{"formula": "diamond cubic silicon", "sg": "Fd-3m", "case": "Co in an interstitial position, charge +1, spin 1, about Td symmetry, nucleus: Si with 4 Si at 2.36 to 2.39 Å and 1 Co at 2.74 Å, 2.74 Å from the atom with the most spin, mean of 6 alike", "xc": "r²SCAN on HSE06 geometries", "remark": "the isotropic part lacks core polarization", "isotropic ²⁹Si hyperfine coupling a [MHz]": -7.21, "axial ²⁹Si hyperfine coupling b (A∥ = a + 2b) [MHz]": -1.17}